Computed values

With LAK, we obtain for C4H7BrINS2 [Cc] (remark: doubtful: it includes the strain energy of another functional's geometry) a ΔEf of -0.2 eV per atom. Calculations on Cu2CoPbSe4 [I-42m] with PBEsol yield a ΔEf of -0.2 eV per atom.